DFT results

- the reaction N2H4* → 2 NH2* on Rh(211) precovered with 1.7 (MeCp) per nm², 1.78 nm² cell: r2SCAN+rVV10//rev-vdW-DF2 (remark: the same calculation in rev-vdW-DF2 missed its lab check on clean surfaces' barriers; the layer has a lower arrangement that the search missed; the slab's lower magnetic state isn't used; the clean surface's cell may differ in width) transition-state destabilization relative to the clean surface, both energies referenced to the gas (positive = less stable) 0.33 eV
- reaction Mo((CH3)3CN)2Cl2* + B* → Mo((CH3)3CN)2Cl* + BCl* on Mo(110) precovered with 24.0 B per nm², 1.75 nm² cell: r2SCAN+rVV10//rev-vdW-DF2 (remark: the same calculation in rev-vdW-DF2 missed its lab check on clean surfaces' barriers; the barrier may be far too high, as the path may not begin at the reactant's lowest pose; the search may have missed a lower arrangement of the layer; the clean surface was searched harder than the layer; the clean surface's cell may differ in width) transition-state destabilization relative to the clean surface, both energies referenced to the gas (positive = less stable) 3.62 eV